Calculated properties

monoclinic RhVO4 (rhodium vanadium oxide) (P21), u: V 0 by r²SCAN+U with 0 eV on V => overpotential of oxygen evolution 0.31 V, free energy of the step from OH to O 1.54 eV, free energy of adsorbed OH 0.60 eV